Computed values

- rutile WO2 [P42/mnm]: GGA-PBEsol density of states at the Fermi level 0.239 states/eV per atom
- Mn6IrPt [P-6m2], +1.5% biaxial strain in the (0001) plane, other dimensions held: LDA density of states at the Fermi level 0.731 states/eV per atom
- Nb2S5 [C2/m]: GGA-PBE density of states at the Fermi level 0.025 states/eV per atom
- cubic vanadium monocarbide: GGA-PBE density of states at the Fermi level 0.569 states/eV per atom, mean Fermi velocity 4.662 10⁵ m/s
- Al2IrTa [I-4m2]: GGA-PBE density of states at the Fermi level 0.560 states/eV per atom, mean Fermi velocity 3.469 10⁵ m/s
- Ge2PbSi [P3m1], strained +2.4% in shear between [11-20] and [1-100]: r2SCAN+rVV10 density of states at the Fermi level 0.096 states/eV per atom
- SrGa2 (strontium digallide) [P6/mmm]: WC density of states at the Fermi level 0.419 states/eV per atom, mean Fermi velocity 5.865 10⁵ m/s
- AgAuPd2 [C2/m]: LAK density of states at the Fermi level 0.503 states/eV per atom, mean Fermi velocity 5.508 10⁵ m/s
- MoN (molybdenum mononitride) [P63/mmc], (0001) plane strained biaxially by +2%, remaining dimensions unchanged: rSCAN density of states at the Fermi level 0.375 states/eV per atom
- CoO6Pr2Ti [Fm-3m]: GGA-PBEsol density of states at the Fermi level 2.008 states/eV per atom, spin polarisation near the Fermi level 99.96 %, largest spin moment on one atom 2.114 μB
- Al3GaTi4 [Pmmm], (010) plane strained biaxially by +1.5%, remaining dimensions unchanged: LDA density of states at the Fermi level 0.874 states/eV per atom
- MnP-type nickel monosilicide: LDA density of states at the Fermi level 0.261 states/eV per atom
- IrPd3 [P-6m2], on the lattice of IrRh3: LDA density of states at the Fermi level 1.629 states/eV per atom
- distorted 1T-niobium(IV) telluride: LDA density of states at the Fermi level 0.418 states/eV per atom
- zinc-blende GeSn, pressurized to 1.5 GPa: LDA density of states at the Fermi level 0.025 states/eV per atom
- CrN4Nb3 [Imm2]: GGA-PBEsol density of states at the Fermi level 0.373 states/eV per atom